crystal; system; theory; mean N–Si distance over 3 neighbors of the defect N atom in a 64-site cell with one k-point [Å]
diamond cubic Si; Se–N defect pair (Se_Si–N_i), charge +1, Cs symmetry; RPBE at r2SCAN's lattice; 1.747